Calculated properties

## monoclinic HfO2 (P21/c), N on O's site next to a vacancy of O, in its lowest form at each charge
HSE06 results
remark: the supercell may bias an open shell's anisotropy; not checked against measurements
transition level above the valence band top at a hydrostatic volume change of -1.5% (+1/0): 4.046 eV
transition level above the valence band top at a hydrostatic volume change of +1.5% (+1/0): 4.074 eV
transition level above the valence band top at -2% biaxial strain in the (001) plane (+1/0): 4.117 eV
transition level above the valence band top at +2% biaxial strain in the (001) plane (+1/0): 4.051 eV
transition level above the valence band top at -1% strain under uniaxial stress along [100] (+1/0): 4.077 eV
transition level above the valence band top at +1% strain under uniaxial stress along [100] (+1/0): 4.033 eV

## 4H-SiC (P63mc), Be on Si's site, in its lowest form at each charge
HSE06 results
remark: not checked against measurements
transition level above the valence band top at a hydrostatic volume change of -1.5% (-1/-2): 1.170 eV
transition level above the valence band top at a hydrostatic volume change of +1.5% (-1/-2): 1.190 eV
transition level above the valence band top at -2% biaxial strain in the (001) plane (-1/-2): 1.120 eV
transition level above the valence band top at +2% biaxial strain in the (001) plane (-1/-2): 1.112 eV
transition level above the valence band top at -1% strain under uniaxial stress along [100] in the most favourable orientation (-1/-2): 1.125 eV
transition level above the valence band top at +1% strain under uniaxial stress along [100] in the most favourable orientation (-1/-2): 1.156 eV

## sinoite (N2OSi2), Al atom occupying a Si lattice site, lowest-energy configuration for each charge state
HSE06 results
remark: the supercell may bias an open shell's anisotropy; not checked against measurements
transition level above the valence band top at a hydrostatic volume change of -1.5% (+1/0): 0.068 eV
transition level above the valence band top at a hydrostatic volume change of +1.5% (+1/0): 0.028 eV
transition level above the valence band top at -2% biaxial strain in the (001) plane (+1/0): 0.141 eV
transition level above the valence band top at +2% biaxial strain in the (001) plane (+1/0): 0.017 eV
transition level above the valence band top at -1% strain under uniaxial stress along [100] (+1/0): 0.062 eV
transition level above the valence band top at +1% strain under uniaxial stress along [100] (+1/0): 0.028 eV

## monoclinic O2Zr, Au atom occupying a Zr lattice site, lowest-energy configuration for each charge state
HSE06 results
remark: the supercell may bias an open shell's anisotropy; not checked against measurements
transition level above the valence band top at a hydrostatic volume change of -1.5% (+2/+1): 0.346 eV
transition level above the valence band top at a hydrostatic volume change of +1.5% (+2/+1): 0.383 eV
transition level above the valence band top at -2% biaxial strain in the (001) plane (+2/+1): 0.372 eV
transition level above the valence band top at +2% biaxial strain in the (001) plane (+2/+1): 0.413 eV
transition level above the valence band top at -1% strain under uniaxial stress along [100] (+2/+1): 0.390 eV
transition level above the valence band top at +1% strain under uniaxial stress along [100] (+2/+1): 0.318 eV

## monoclinic Ga2O3, F atom occupying an O lattice site next to a N atom occupying an O lattice site, lowest-energy configuration for each charge state
HSE06 results
remark: the pair may not be bound; the supercell may bias an open shell's anisotropy; not checked against measurements
transition level above the valence band top at a hydrostatic volume change of -1.5% (+2/+1): 1.187 eV
transition level above the valence band top at a hydrostatic volume change of +1.5% (+2/+1): 1.246 eV
transition level above the valence band top at -2% biaxial strain in the (001) plane (+2/+1): 0.912 eV
transition level above the valence band top at +2% biaxial strain in the (001) plane (+2/+1): 1.391 eV
transition level above the valence band top at -1% strain under uniaxial stress along [100] (+2/+1): 1.121 eV
transition level above the valence band top at +1% strain under uniaxial stress along [100] (+2/+1): 1.307 eV

## diamond cubic Si (No. 227), N at an interstitial site, lowest-energy configuration for each charge state
HSE06 results
transition level above the valence band top at a hydrostatic volume change of -1.5% (0/-1): 0.934 eV
transition level above the valence band top at a hydrostatic volume change of +1.5% (0/-1): 0.827 eV
transition level above the valence band top at +2% biaxial strain in the (001) plane in the most favourable orientation (0/-1): 0.799 eV
transition level above the valence band top at -1% strain under uniaxial stress along [110] in the most favourable orientation (0/-1): 0.924 eV
transition level above the valence band top at +1% strain under uniaxial stress along [110] in the most favourable orientation (0/-1): 0.805 eV

## wurtzite GaN (P63mc), F on N's site next to O on N's site, in its lowest form at each charge
HSE06 results
remark: the pair may not be bound; its two charges lie on unlike sites or axes; not checked against measurements
transition level above the valence band top at a hydrostatic volume change of -1.5% (+3/+1): 2.020 eV
transition level above the valence band top at a hydrostatic volume change of +1.5% (+3/+1): 2.074 eV
transition level above the valence band top at -2% biaxial strain in the (001) plane (+3/+1): 1.975 eV
transition level above the valence band top at +2% biaxial strain in the (001) plane (+3/+1): 1.963 eV
transition level above the valence band top at -1% strain under uniaxial stress along [100] in the most favourable orientation (+3/+1): 1.991 eV
transition level above the valence band top at +1% strain under uniaxial stress along [100] in the most favourable orientation (+3/+1): 2.017 eV

## α-quartz O2Si, Re atom occupying a Si lattice site, lowest-energy configuration for each charge state
HSE06 results
remark: the supercell may bias an open shell's anisotropy; not checked against measurements
transition level above the valence band top at a hydrostatic volume change of -1.5% (+2/+1): 1.561 eV
transition level above the valence band top at a hydrostatic volume change of +1.5% (+2/+1): 1.527 eV
transition level above the valence band top at -2% biaxial strain in the (001) plane (+2/+1): 1.621 eV
transition level above the valence band top at +2% biaxial strain in the (001) plane (+2/+1): 1.437 eV
transition level above the valence band top at -1% strain under uniaxial stress along [100] in the most favourable orientation (+2/+1): 1.552 eV
transition level above the valence band top at +1% strain under uniaxial stress along [100] in the most favourable orientation (+2/+1): 1.502 eV

## wurtzite AlN (No. 186), H at an interstitial site next to a N self-interstitial, lowest-energy configuration for each charge state
HSE06 results
remark: not checked against measurements
transition level above the valence band top at a hydrostatic volume change of -1.5% (+1/0): 1.866 eV
transition level above the valence band top at a hydrostatic volume change of +1.5% (+1/0): 1.907 eV
transition level above the valence band top at -2% biaxial strain in the (001) plane (+1/0): 1.810 eV
transition level above the valence band top at +2% biaxial strain in the (001) plane (+1/0): 1.692 eV
transition level above the valence band top at -1% strain under uniaxial stress along [100] in the most favourable orientation (+1/0): 1.902 eV
transition level above the valence band top at +1% strain under uniaxial stress along [100] in the most favourable orientation (+1/0): 1.876 eV

## bixbyite In2O3 (Ia-3), Mo on In's site, in its lowest form at each charge
HSE06 results
remark: the supercell may bias an open shell's anisotropy; not checked against measurements
transition level above the valence band top at a hydrostatic volume change of -1.5% (+2/+1): 2.265 eV
transition level above the valence band top at a hydrostatic volume change of +1.5% (+2/+1): 2.326 eV
transition level above the valence band top at -2% biaxial strain in the (001) plane in the most favourable orientation (+2/+1): 2.245 eV
transition level above the valence band top at +2% biaxial strain in the (001) plane in the most favourable orientation (+2/+1): 2.362 eV
transition level above the valence band top at -1% strain under uniaxial stress along [110] in the most favourable orientation (+2/+1): 2.284 eV
transition level above the valence band top at +1% strain under uniaxial stress along [110] in the most favourable orientation (+2/+1): 2.314 eV

## GaInO4Zn (No. 10), Ir atom occupying a Ga lattice site, cation-ordered supercell, global-minimum configuration found per charge state
HSE06 results
remark: the supercell may bias an open shell's anisotropy; not checked against measurements
transition level above the valence band top at a hydrostatic volume change of -1.5% (+2/+1): 1.291 eV
transition level above the valence band top at a hydrostatic volume change of +1.5% (+2/+1): 1.393 eV
transition level above the valence band top at -2% biaxial strain in the (001) plane (+2/+1): 1.407 eV
transition level above the valence band top at +2% biaxial strain in the (001) plane (+2/+1): 1.324 eV
transition level above the valence band top at -1% strain under uniaxial stress along [100] (+2/+1): 1.300 eV
transition level above the valence band top at +1% strain under uniaxial stress along [100] (+2/+1): 1.386 eV

## theta-Al2O3 (C2/m), F on O's site, in its lowest form at each charge
HSE06 results
remark: not checked against measurements
transition level above the valence band top at a hydrostatic volume change of -1.5% (+1/-1): 6.141 eV
transition level above the valence band top at a hydrostatic volume change of +1.5% (+1/-1): 6.046 eV
transition level above the valence band top at +2% biaxial strain in the (001) plane (+1/-1): 5.893 eV
transition level above the valence band top at -1% strain under uniaxial stress along [100] (+1/-1): 6.110 eV
transition level above the valence band top at +1% strain under uniaxial stress along [100] (+1/-1): 6.076 eV

## BN (No. 216), B self-interstitial, lowest-energy configuration for each charge state
HSE06 results
remark: not checked against measurements
transition level above the valence band top at a hydrostatic volume change of -1.5% (+1/0): 3.845 eV
transition level above the valence band top at a hydrostatic volume change of +1.5% (+1/0): 3.742 eV
transition level above the valence band top at -2% biaxial strain in the (001) plane in the most favourable orientation (+1/0): 3.898 eV
transition level above the valence band top at +2% biaxial strain in the (001) plane in the most favourable orientation (+1/0): 3.569 eV
transition level above the valence band top at -1% strain under uniaxial stress along [110] in the most favourable orientation (+1/0): 3.750 eV
transition level above the valence band top at +1% strain under uniaxial stress along [110] in the most favourable orientation (+1/0): 3.748 eV

## zinc-blende GaAs (F-43m), Mn on Ga's site, in its lowest form at each charge
HSE06 results
transition level above the valence band top at a hydrostatic volume change of -1.5% (0/-1): 0.079 eV
transition level above the valence band top at a hydrostatic volume change of +1.5% (0/-1): 0.068 eV
transition level above the valence band top at -2% biaxial strain in the (001) plane in the most favourable orientation (0/-1): 0.074 eV
transition level above the valence band top at +2% biaxial strain in the (001) plane in the most favourable orientation (0/-1): 0.022 eV
transition level above the valence band top at -1% strain under uniaxial stress along [110] in the most favourable orientation (0/-1): 0.068 eV
transition level above the valence band top at +1% strain under uniaxial stress along [110] in the most favourable orientation (0/-1): 0.060 eV

## ZrSiO4 (I41/amd), vacancy of O, in its lowest form at each charge
HSE06 results
remark: the supercell may bias an open shell's anisotropy; not checked against measurements
transition level above the valence band top at a hydrostatic volume change of -1.5% (0/-1): 5.986 eV
transition level above the valence band top at a hydrostatic volume change of +1.5% (0/-1): 5.842 eV
transition level above the valence band top at -2% biaxial strain in the (001) plane (0/-1): 6.014 eV
transition level above the valence band top at +2% biaxial strain in the (001) plane (0/-1): 5.803 eV
transition level above the valence band top at -1% strain under uniaxial stress along [100] in the most favourable orientation (0/-1): 5.914 eV
transition level above the valence band top at +1% strain under uniaxial stress along [100] in the most favourable orientation (0/-1): 5.864 eV

## ordered Hf0.5Zr0.5O2 (No. 7), O monovacancy, ordered alloy, ground-state structure in each charge state
HSE06 results
remark: the supercell may bias an open shell's anisotropy; its two charges lie on unlike sites or axes; not checked against measurements
transition level above the valence band top at a hydrostatic volume change of -1.5% (+2/+1): 3.686 eV
transition level above the valence band top at a hydrostatic volume change of +1.5% (+2/+1): 3.771 eV
transition level above the valence band top at -2% biaxial strain in the (001) plane (+2/+1): 3.682 eV
transition level above the valence band top at +2% biaxial strain in the (001) plane (+2/+1): 3.778 eV
transition level above the valence band top at -1% strain under uniaxial stress along [100] (+2/+1): 3.717 eV
transition level above the valence band top at +1% strain under uniaxial stress along [100] (+2/+1): 3.742 eV

## cubic O3Sc2 (No. 206), F atom occupying an O lattice site next to H at an interstitial site, lowest-energy configuration for each charge state
HSE06 results
remark: the pair may not be bound; not checked against measurements
transition level above the valence band top at a hydrostatic volume change of -1.5% (+2/0): 3.494 eV
transition level above the valence band top at a hydrostatic volume change of +1.5% (+2/0): 3.498 eV
transition level above the valence band top at -2% biaxial strain in the (001) plane in the most favourable orientation (+2/0): 3.460 eV
transition level above the valence band top at +2% biaxial strain in the (001) plane in the most favourable orientation (+2/0): 3.427 eV
transition level above the valence band top at -1% strain under uniaxial stress along [110] in the most favourable orientation (+2/0): 3.482 eV
transition level above the valence band top at +1% strain under uniaxial stress along [110] in the most favourable orientation (+2/0): 3.482 eV

## C (No. 227), B substitutional next to a lattice vacancy, lowest-energy configuration for each charge state
HSE06 results
transition level above the valence band top at a hydrostatic volume change of -1.5% (+1/0): 0.838 eV
transition level above the valence band top at a hydrostatic volume change of +1.5% (+1/0): 0.842 eV
transition level above the valence band top at +2% biaxial strain in the (001) plane in the most favourable orientation (+1/0): 0.524 eV
transition level above the valence band top at -1% strain under uniaxial stress along [110] in the most favourable orientation (+1/0): 0.761 eV
transition level above the valence band top at +1% strain under uniaxial stress along [110] in the most favourable orientation (+1/0): 0.721 eV

## beta-N4Si3, Ta atom occupying a Si lattice site, lowest-energy configuration for each charge state
HSE06 results
remark: the spin is unsure; the supercell may bias an open shell's anisotropy; not checked against measurements
transition level above the valence band top at a hydrostatic volume change of -1.5% (0/-1): 4.343 eV
transition level above the valence band top at a hydrostatic volume change of +1.5% (0/-1): 4.290 eV
transition level above the valence band top at -2% biaxial strain in the (001) plane (0/-1): 4.430 eV
transition level above the valence band top at +2% biaxial strain in the (001) plane (0/-1): 4.243 eV
transition level above the valence band top at -1% strain under uniaxial stress along [100] in the most favourable orientation (0/-1): 4.315 eV
transition level above the valence band top at +1% strain under uniaxial stress along [100] in the most favourable orientation (0/-1): 4.277 eV

## rock-salt MgO, O self-interstitial, lowest-energy configuration for each charge state
HSE06 results
remark: not checked against measurements
transition level above the valence band top at a hydrostatic volume change of -1.5% (0/-2): 5.084 eV
transition level above the valence band top at a hydrostatic volume change of +1.5% (0/-2): 4.851 eV
transition level above the valence band top at -2% biaxial strain in the (001) plane in the most favourable orientation (0/-2): 4.950 eV
transition level above the valence band top at +2% biaxial strain in the (001) plane in the most favourable orientation (0/-2): 4.593 eV
transition level above the valence band top at -1% strain under uniaxial stress along [110] in the most favourable orientation (0/-2): 4.988 eV
transition level above the valence band top at +1% strain under uniaxial stress along [110] in the most favourable orientation (0/-2): 4.876 eV